Simulation summary

crystal	case	theory	remark	result
amorphous HfO2 film surface with an areal OH density of 6.7/nm²	reaction C5H13O3Si* + H* → C5H14O3Si at a full inhibitor layer of trimethoxy(propyl)silane (bound by Si(nPr)(OMe)3 + H* → SiC5H13O2* + CH4O; 2.5 per nm²), 1.19 nm² periodic slab model	transition-state theory on HSE06-D3(BJ)//r²SCAN+rVV10	r2SCAN+rVV10 missed its lab check on layers' densities and losses; a higher saddle may lie on the way; one patch of a glass that a learned potential made	Arrhenius parameter Ea for the forward rate constant at 250 °C 1.06 eV; log10 of the forward rate constant in s⁻¹ at 250 °C 4.2; log10 of the reverse rate constant in s⁻¹ at 250 °C 12.5
amorphous Al2O3 film surface with an areal OH density of 7.2/nm²	reaction C4H4N* + H* → pyrrole at a full inhibitor layer of pyrrole (bound by pyrrole + OH* → C4H4N* + H2O; 2.7 per nm²), 1.11 nm² periodic slab model	transition-state theory on optB88-vdW//r²SCAN+rVV10	r2SCAN+rVV10 missed its lab check on layers' densities and losses; one patch of a glass that a learned potential made; the slab has a lower form	Arrhenius parameter Ea for the forward rate constant at 250 °C 0.47 eV; log10 of the forward rate constant in s⁻¹ at 250 °C 8.6; log10 of the reverse rate constant in s⁻¹ at 250 °C 5.4; Ea for desorption of the gaseous product (Arrhenius, 250 °C) 0.60 eV; log10 of the desorption rate constant of the gaseous product in s⁻¹ at 250 °C 10.1
amorphous SiO2 film surface with an areal OH density of 4.1/nm²	reaction C2H6ClOSi* + H* → C2H7ClOSi at a full inhibitor layer of dichlorodimethylsilane (bound by SiMe2Cl2 + H* → SiC2H6Cl* + HCl; 2.8 per nm²), 1.45 nm² periodic slab model	transition-state theory on rev-vdW-DF2//r²SCAN+rVV10	r2SCAN+rVV10 missed its lab check on layers' densities and losses; one patch of a glass that a learned potential made; the slab has a lower form	Arrhenius parameter Ea for the forward rate constant at 250 °C 1.70 eV; log10 of the forward rate constant in s⁻¹ at 250 °C -3.8; log10 of the reverse rate constant in s⁻¹ at 250 °C 11.7